Simulation summary

| compound | system | theory | remark | result |
|---|---|---|---|---|
| α-cristobalite SiO2 (101) with silanol number α_OH = 4.9 nm⁻² (single silanols) | surface O atom (bonded to Si, and to In of the adsorbate; accepting an H bond from O; 0.4 Å below the adsorbate-free surface's top heavy atom) beside the adsorbed product of the step O-InEt2* + O3 → O-InEt(OOOEt)* (earlier: InEt3 binds at O-H and loses Et as C2H6), coverage 0.61 per nm² | PBEsol ΔSCF on r²SCAN+rVV10 geometries | its lab check passed, but had no case like this; the product may have lower forms | O 1s BE (vs. E_vac of the adsorbate-free surface, one-point calibration to experiment) 536.51 eV; O 1s relative binding energy (substrate line set to zero) -1.43 eV |
| HfO2(001) (monoclinic, clean surface) | surface O atom (bonded to 2 Hf, and to C of the adsorbate; 0.1 Å above the adsorbate-free surface's top heavy atom; O-Hf 2.41 to 2.43 Å, O-adsorbate C 1.24 Å) beside reacted hexafluorobutadiene (split into C4F4 (on Hf and O) and 2 × F (on Hf)), coverage 0.95 per nm² | r²SCAN ΔSCF on r²SCAN+rVV10 geometries | its lab check passed, but had no case like this; the surface is metastable, as it has a lower form; other products may be lower; less sure, as electrons probably drifted into a level that the hole pulls down | O 1s BE (vs. E_vac of the adsorbate-free surface, one-point calibration to experiment) 539.29 eV; O 1s relative binding energy (substrate line set to zero) 3.24 eV; screening component of the substrate-referenced oxygen 1s binding-energy shift 0.73 eV |